Computed values

Task: estimate the DFT (r2SCAN) result for the (11-22) surface of SrTa2O6 [P-31m].
Answer: surface energy 0.88 J/m2

Q: What does r2SCAN+rVV10 give for a (11-20)-oriented surface of K2Ca3Rh9P7 [P-6, #174]?
A: The surface energy is 1.09 J/m2.

Task: estimate the DFT (r2SCAN) result for the (010) surface of TiAl2 [Cmmm].
Answer: work function 4.24 eV

Q: What does DFT (r2SCAN) give for silver sulfocyanide (AgSCN) [C2/c, #15]?
A: The net magnetic moment is 0.00 μB/atom.

Task: estimate the DFT (r2SCAN) result for CaYNi4Si4 [P4/mmm].
Answer: density 5.29 g/cm³, energy above competing phases 2 meV/atom, cohesive energy 5.11 eV/atom and states at Fermi level 0.53 per eV per atom

Q: What does r2SCAN+U+rVV10 give for Cu2Ti5O12 [P21/c, #14]?
A: The formation energy is -2.74 eV/atom.

Q: What does DFT (r2SCAN) give for LiMg2Al2PTe4 [P21/c, #14]?
A: The density is 3.66 g/cm³, the energy above competing phases is 84 meV/atom and the cohesive energy is 3.30 eV/atom.

Q: What does hybrid DFT (HSE06) give for GdAl22O34 [P-1, #2]?
A: The calculated band gap is 1.49 eV.